Computed values

formula  space group  system  functional  separation r(Mo–Mo) of the neighboring atoms pulled apart most under compression to 0% strain [Å]  separation r(Mo–Mo) of the neighboring atoms pulled apart most under compression to 0.8% strain [Å]  separation r(Mo–Mo) of the neighboring atoms pulled apart most under compression to 2% strain [Å]  separation r(Mo–Mo) of the neighboring atoms pulled apart most under compression to 4% strain [Å]  separation r(Mo–Mo) of the neighboring atoms pulled apart most under compression to 6% strain [Å]  separation r(Mo–Mo) of the neighboring atoms pulled apart most under compression to 8% strain [Å]
molybdenum  #229  compression ∥ [111], all other σ<sub>ij</sub> = 0  DFT (r2SCAN)  2.729  2.733  2.739  2.750  2.761  2.773